First-principles data

Within PET-OMat-S (machine-learned potential), K2PbP3 [R-3m] (remark: doubtful: the cell and its end members may not have kept one structure) is found to have a mixing enthalpy with respect to Fd-3m KPb2 and Fd-3m KP2 of 36.50 meV atom⁻¹. A slab cut parallel to the (10-10) plane of Ag3In (approximately 8 Å thick) was studied in DFT (r2SCAN) (remark: doubtful), where its DOS within ~0.2 eV of EF equals 0.306 states/eV per atom. Within DFT (LDA), the (10-10) surface of Li2ZrF6 [P-31m] (4.3 Å film) is found to have an ionization potential of 8.77 eV. HfSnO4 [Pmmm] was studied in DFT-PBEsol, where its orientationally averaged electronic relative permittivity εr,∞ equals 4.581 and its directionally averaged long-wavelength refractive index equals 2.140. The Br_Se defect in a sheet of VSe2 (with 4.17% bromine) was studied in DFT-PBE (remark: doubtful), where its maximum site-projected spin moment equals 0.814 μB. Within WC, the (11-20) face of Hg5SSe4 [R3m] (slab thickness = 6.5 Å) is found to have a conduction band minimum below the vacuum level of 4.62 eV. Within DFT-PBEsol, the (010) face of Ga3P2As [Cm] (slab thickness = 5.8 Å) is found to have an ionization potential of 5.29 eV. The (110) surface of LaAg2 [Imma] (10.0 Å film) was studied in r2SCAN+SOC, where its DOS within ~0.2 eV of EF equals 0.791 states/eV per atom. The v_Ti^{×} defect in TiIrO4 [Cmmm] (24-atom simulation cell, with respect to the elemental phases) was studied in DFT (LDA) (remark: doubtful), where its energy of formation equals 9.96 eV. Within PBE0@PBE, the H_i^{×} defect in theta-Al2O3 (30-site supercell) is found to have a calculated E_LUMO − E_HOMO of 3.480 eV, a total spin moment per cell of 1 μB and a maximum site-projected spin moment of 0.166 μB. The (001) surface of rock-salt HfN [Fm-3m] (9.1 Å film) was studied in DFT-PBE, where its mean nearest-neighbour (NN) spacing equals 2.210 Å, its geometric slab thickness excluding atomic radii equals 6.938 Å and its minimum nearest-neighbour distance equals 2.143 Å. α-quartz SiO2 [P3121] was studied in DFT-PBE, where its a-axis lattice constant equals 5.023 Å, its length of lattice vector c equals 5.511 Å, its mass density equals 2.486 g/cm³, its mean nearest-neighbour (NN) spacing equals 1.625 Å and its mean interatomic distance between silicon and its 4 nearest neighbouring atoms equals 1.627 Å. Measurements on it find a = 4.913, c = 5.404 Å (quartz (low, below 573 C)) and a density of 2.65 g/cm³ (α-quartz (low quartz)).